We ran optB88-vdW//rev-vdW-DF2 on SiH3Cl adsorbed on a silicon-terminated C54 TiSi2(111) surface already carrying 3.7 N(CH3)2 per square nanometer (surface cell area 1.36 nm²) (remark: the same calculation in rev-vdW-DF2 missed its lab check on clean surfaces; an adsorbed state may be short-lived; it may split as it lands; a pose with a barely broken bond is lower) and found that its ΔΔE_ads vs. clean surface (positive = weaker binding) is -0.05 eV. When PtCl2(CO)2 adsorbed on Si-terminated PtSi(011) (b < a < c) precovered with 5.7 Cl nm⁻² (surface cell area 1.58 nm²) is calculated with rev-vdW-DF2 (remark: this method missed its lab check on clean surfaces; a pose with a barely broken bond is lower; an adsorbed state may be short-lived; it may split as it lands; the clean surface was searched harder than the layer; it binds differently on the clean surface), the ΔΔE_ads vs. clean surface (positive = weaker binding) is 1.34 eV. We ran rev-vdW-DF2 on AlH(CH3)2 adsorbed on Al/Sc-terminated Al3Sc(111) precovered with 2.5 (MeCp) per nm² (2.03 nm² cell) (remark: this method missed its lab check on clean surfaces; the surface itself rearranges; the layer rearranges into a higher form than its reference, and a lower one may exist; an adsorbed state may be short-lived; may include a further rebuilding of the surface; the clean surface's cell may differ in width) and found that its ΔΔE_ads vs. clean surface (positive = weaker binding) is 0.40 eV. When H2 adsorbed on Ru(0001) precovered with 11.8 F per nm² (1.02 nm² cell) is calculated with RPBE//rev-vdW-DF2 (remark: the same calculation in rev-vdW-DF2 missed its lab check on clean surfaces; it may split as it lands; it binds differently on the clean surface), the ΔΔE_ads vs. clean surface (positive = weaker binding) is 0.29 eV. We ran r2SCAN+rVV10//rev-vdW-DF2 on Si2Cl6 adsorbed on Si-terminated IrSi(011) (b < a < c) precovered with 19.1 Ir nm⁻² (surface cell area 1.57 nm²) (remark: the same calculation in rev-vdW-DF2 missed its lab check on clean surfaces; the surface itself rearranges; it binds differently on the clean surface) and found that its ΔΔE_ads vs. clean surface (positive = weaker binding) is -0.47 eV. When SiH(CH3)3 on CH3-precovered Mo(110) (7.1 CH3/nm²) (surface cell area 1.12 nm²) is calculated with RPBE//rev-vdW-DF2 (remark: the same calculation in rev-vdW-DF2 missed its lab check on clean surfaces; an adsorbed state may be short-lived; it may split as it lands), the ΔΔE_ads vs. clean surface (positive = weaker binding) is -0.12 eV. We ran RPBE//rev-vdW-DF2 on H2O adsorbate on Ir(111) with a preadsorbed Me-amd density of 2.5 nm⁻² (1.61 nm² cell, Me-amd: N,N'-dimethylacetamidinate) (remark: the same calculation in rev-vdW-DF2 missed its lab check on clean surfaces; the clean surface's cell may differ in width; it binds differently on the clean surface) and found that its ΔΔE_ads vs. clean surface (positive = weaker binding) is -0.30 eV. When the SiH2I2 adsorbate on the CoSi(100) slab with mixed Co–Si termination and a pre-existing Cl adlayer of 8.5 atoms/nm² (surface cell area 1.17 nm²) is calculated with rev-vdW-DF2 (remark: this method missed its lab check on clean surfaces; the surface itself rearranges; it may split as it lands; an adsorbate has partly split; an adsorbed state may be short-lived; it binds differently on the clean surface), the ΔΔE_ads vs. clean surface (positive = weaker binding) is 2.09 eV.